Computed values

r2SCAN run on Cr2Pd9Zn intermetallic [P4/mmm, #123] finished: quadrupole coupling size (Zn) = 0.467 MHz, highest NQR line (Zn) = 0.140 MHz
r²SCAN+rVV10 run on rubidium sodium titanium bromide (RbNaTiBr6) [P312, #149] finished: quadrupole coupling size (Na) = 0.619 MHz, highest NQR line (Na) = 0.310 MHz, field gradient Vzz (Ti) = -0.35 ×10²¹ V/m², field gradient's asymmetry (Ti) = 0.00, quadrupole coupling size (Ti) = 2.08 MHz, highest NQR line (Ti) = 0.446 MHz
r²SCAN+rVV10 run on cesium rubidium cadmium iodide (Cs3Rb3CdI8) [R-3m, #166] finished: quadrupole coupling size (Rb) = 7.85 MHz, highest NQR line (Rb) = 4.11 MHz, field gradient Vzz (Cd) = 0.21 ×10²¹ V/m², field gradient's asymmetry (Cd) = 0.00
r2SCAN run on BaSr2Pd9 intermetallic [R-3m, #166] finished: quadrupole coupling size (Sr) = 10.2 MHz, highest NQR line (Sr) = 1.70 MHz
r2SCAN run on LaPdAu3 intermetallic [P21/m, #11] finished: quadrupole coupling size (Pd) = 185 MHz, highest NQR line (Pd) = 54.5 MHz
r2SCAN run on TaMnAl2 intermetallic [P4mm, #99] finished: quadrupole coupling size (Mn) = 14.9 MHz, highest NQR line (Mn) = 4.46 MHz
r2SCAN run on WRhPd intermetallic [Cmcm, #63] finished: quadrupole coupling size (Pd) = 67.8 MHz, highest NQR line (Pd) = 19.3 MHz
r2SCAN run on lanthanum cobalt gallium carbide (La2CoGaC) [P4/mmm, #123] finished: quadrupole coupling size (Co) = 130 MHz, highest NQR line (Co) = 27.8 MHz, field gradient Vzz (Ga) = 2.93 ×10²¹ V/m², field gradient's asymmetry (Ga) = 0.00, quadrupole coupling size (Ga) = 12.1 MHz, highest NQR line (Ga) = 6.05 MHz
r2SCAN run on CuIn2AsS2 [I-4m2, #119] finished: quadrupole coupling size (In) = 58.5 MHz, highest NQR line (In) = 9.01 MHz, field gradient Vzz (As) = 4.63 ×10²¹ V/m², field gradient's asymmetry (As) = 0.00, quadrupole coupling size (As) = 34.9 MHz, highest NQR line (As) = 17.4 MHz
r2SCAN run on BaTa(BF4)F6 [P2/c, #13] finished: quadrupole coupling size (Ta) = 636 MHz, highest NQR line (Ta) = 136 MHz
r2SCAN run on cesium rubidium silver fluoride (Cs2RbAg2F7) [I4/mmm, #139] finished: quadrupole coupling size (Rb) = 0.350 MHz, highest NQR line (Rb) = 0.175 MHz, field gradient Vzz (Ag) = 2.41 ×10²¹ V/m², field gradient's asymmetry (Ag) = 0.00
r²SCAN+rVV10 run on barium calcium magnesium antimonide (BaCaMgSb2) [Cmc21, #36] finished: quadrupole coupling size (Ca) = 1.37 MHz, highest NQR line (Ca) = 0.294 MHz, field gradient Vzz (Mg) = 0.87 ×10²¹ V/m², field gradient's asymmetry (Mg) = 0.78, quadrupole coupling size (Mg) = 4.17 MHz, highest NQR line (Mg) = 1.14 MHz
r²SCAN+U run on EuNi2V2O8 [R-3] finished: quadrupole coupling size (Ni) = 1.11 MHz, highest NQR line (Ni) = 0.556 MHz, field gradient Vzz (V) = -0.054 ×10²¹ V/m², field gradient's asymmetry (V) = 0.02, quadrupole coupling size (V) = 0.067 MHz, highest NQR line (V) = 0.014 MHz
r2SCAN run on calcium palladium zinc germanide (Ca2PdZn3Ge4) [P-4m2, #115] finished: quadrupole coupling size (Pd) = 5.80 MHz, highest NQR line (Pd) = 1.74 MHz
r²SCAN+rVV10 run on rubidium gallium aluminum iodide (RbGaAl2I8) [P-3, #147] finished: quadrupole coupling size (Ga) = 1.92 MHz, highest NQR line (Ga) = 0.961 MHz, field gradient Vzz (Al) = -0.169 ×10²¹ V/m², field gradient's asymmetry (Al) = 0.00, quadrupole coupling size (Al) = 0.601 MHz, highest NQR line (Al) = 0.180 MHz
r2SCAN run on Sr4Al6CrO16 [I-4m2] finished: quadrupole coupling size (Cr) = 4.45 MHz, highest NQR line (Cr) = 2.23 MHz